Calculated properties

1. CuGdO3 in R-3c: r2SCAN+U E_form -2.20 eV atom⁻¹
2. MgCuSi2O6 in P21/c: DFT-r2SCAN volume per atom 10.6 A^3/atom
3. Ru4HgPb3O14 in Pmna, neutral Va_O, O-rich conditions: DFT-r2SCAN E_f 0.48 eV
4. Mo3CdCuNa3O12 in Ia-3: DFT-r2SCAN net magnetization 0.00 μ_B/atom
5. Cu3Te3I in P-421m, spin-unpolarized: r2SCAN+rVV10 volume per atom 26.1 A^3/atom
6. Be2GeTe4 in I-42m: r2SCAN+rVV10 volumetric mass density 5.37 g/cc, energy above the convex hull of competing phases 26 meV/atom, atomisation energy per atom 3.38 eV atom⁻¹
7. Dy3Os4Zn5Al7 in P63/mmc: DFT-r2SCAN K0 125 GPa
8. GaTi4Ge3Sb3Te in P4/nmm: DFT-r2SCAN net magnetization 0.00 μ_B/atom
9. LiBa7Ca8O32 in P1: PBE0 (remark: the magnetic order is undecided) largest local moment 0.31 μ_B, μ0M 0.02 T
10. Al4Zn(10-14) in R-3m: DFT-r2SCAN work function 4.23 eV
11. Sr3As2O6 in R-3m: DFT-r2SCAN K0 75 GPa
12. In2PtPd in Fm-3m: r2SCAN+rVV10 rigidity modulus 34 GPa, Young modulus 95 GPa